Calculated properties

crystal	symmetry	system	functional	remark	result	observed
the reaction Rh(cod)(Cp)* → Rh(cod)* + (Cp)* on Rh(211) precovered with 1.1 (Cp) per nm²	-	1.78 nm² cell, cod: 1,5-cyclooctadiene	harmonic transition-state theory on RPBE//rev-vdW-DF2	may be too fast, as any rise to the separated fragments isn't counted	log10 of the reaction probability per collision from the gas (300 °C, if the layer doesn't block it) -18.5	-
an extra Ni atom in amorphous Hf2Si2O5N2	-	charge -1, mean over cells' lowest sites	r2SCAN	a learned potential made the glass	Bader charge of Ni -0.17 e; net spin moment 1 μB	-
surface step Cu(CH3NC(CH2)NCH3)_ads → Cu_ads + CH3NC(CH2)NCH3_ads on Al/Cu-terminated θ-CuAl2(101)	-	-	harmonic transition-state theory on rev-vdW-DF2	this method missed its lab check on barriers; the saddle has no imaginary mode on a rigid slab	log10 of the forward rate constant in s⁻¹ (200 °C) 8.4; log10 of the forward rate constant in s⁻¹ (300 °C) 9.2; log10 of the forward rate constant in s⁻¹ (400 °C) 9.8; log10 of the backward rate constant in s⁻¹ (300 °C, per site at unit coverages) 8.1	-
gallium mononitride	-	In-on-Ga substitution adjacent to a Li-on-Ga substitution, charge -2, Cs symmetry, local vibrational mode: the 5th highest of 9, in a phonon gap	r2SCAN	-	share of the mode's kinetic energy (on the defect's Li) 0.53; share of the mode's kinetic energy (on an N 2.03 Å from the defect's Li, the higher in share of 2 such) 0.18; share of the mode's kinetic energy (on an N 2.03 Å from the defect's Li, the lower in share of 2 such) 0.11; share of the mode's kinetic energy (on an N 2.02 Å from the defect's Li) 0.06; angle of the motion from the c axis (for the defect's Li) 67 degrees	-
aluminium arsenide	-	Zn-on-Al substitution, charge -1, atom: As with 3 Al at 2.43 Å and 1 Zn at 2.46 Å, 2.5 Å from the defect	PBEsol ΔSCF on r²SCAN geometries	such values missed their lab check; one k-point can split like atoms by about 0.3 eV	core-level As 3d binding-energy shift (relative to the perfect crystal) -0.58 eV	-
homogeneous gas-phase protolytic reaction between AlH2(C2H5) and H2 producing AlH3 and C2H6	-	-	ωB97M-V//ωB97X-D3(BJ)	this method missed its lab check on activation energies	activation enthalpy at 298 K (from separated reactants, singlet path) 102.4 kJ/mol	-
SiH2I2(ads) → SiH2I(ads) + I(ads) on iPr-dad-precovered (0.6 nm⁻²) Co/Si-terminated CoSi(100)	-	1.56 nm² cell, iPr-dad: 1,4-diisopropyl-1,4-diazabutadiene	harmonic transition-state theory on r²SCAN+rVV10//rev-vdW-DF2	the same calculation in rev-vdW-DF2 missed its lab check on clean surfaces' barriers; the energy of spin polarization is rev-vdW-DF2's; the slab's lower magnetic state isn't used	log10 of the backward rate constant in s⁻¹ (300 °C, per site at unit coverages) 4.7	-
trisilylamine adsorbed on amorphous HfO2 with 6.7 F per nm²	-	undissociated, 0.84 molecules/nm²	r²SCAN+rVV10	one small patch, and a learned potential made the glass; the surface is metastable, as it has a lower form	net Bader charge on the adsorbate 0.09 e; vacuum level shift on adsorption -0.57 eV	-
wurtzite cadmium(II) selenide	-	Au-on-Cd substitution	HSE06	-	emission width at 300 K (electron capture at charge 0) 0.24 eV	-
HfZrO4	Pc	La on Hf's site next to interstitial H, polar orthorhombic phase, Hf and Zr in alternate (001) planes, charge -1, spin 1/2, about C1 symmetry, nucleus: Zr with 7 O at 2.07 to 2.30 Å, with the most spin	HSE06	not checked against measurements; this charge is never the stable one	quadrupole coupling eQVzz/h of ⁹¹Zr 38.1 MHz; field-gradient asymmetry η 0.52	-
transition state of the gas-phase protolysis Zr(N(CH3)2)4 + CH3OH → Zr(N(CH3)2)3(CH3O) + HN(CH3)2	-	singlet-state reaction	ωB97X-D3(BJ)	-	H-N distance (forming bond) 1.48 Å; H-N Mayer bond order (forming bond) 0.24	-
magnesium aluminium oxide	#227	(100) cleavage, spinel-type structure, cleavage between layers 0.90 Å apart, outermost species O on one fracture surface and Mg on the opposite one	r²SCAN+rVV10 on r²SCAN geometries	not checked against measurements	peak traction (in rigid separation, estimated at r2SCAN's peak opening) 34.2 GPa	-
H2O2(aq) + Sc(OH)2(OScF(OH)(H2O))(H2O)(aq) → ScF(OH)(OOH)(H2O)(aq) + Sc(OH)3(H2O)(aq)	-	undissociated solutes at 1 mol L⁻¹ in pure water, no explicit solvent molecules	DLPNO-CCSD(T)/CBS//B3LYP-D4 plus ωB97M-V/SMD solvation	checked against only a few measurements	Gibbs energy of reaction at 25 °C 21.4 kJ/mol	-
the reactant complex of the gas-phase oxidative addition RhCl(PF3) + SiHCl3 → RhH(SiCl3)Cl(PF3)	-	triplet	ωB97M-V//ωB97X-D3(BJ)	not checked against measurements	enthalpy at 298 K relative to the separated reactants -48.4 kJ/mol	-
splitting of surface-bound SiOC(CH3)(CHC(CH3)(O)) into surface-bound acac and one Si adatom on the (111) face of Pt	-	acac: acetylacetonate	rev-vdW-DF2	not checked against measurements	reaction energy (each species adsorbed separately) 0.68 eV	-
cobalt metal(111) slab	#225	reconstruction not included	RPBE on rescaled PBEsol geometries	not checked against measurements	work function 4.81 eV	Co (fcc, Fm-3m): work function 5 eV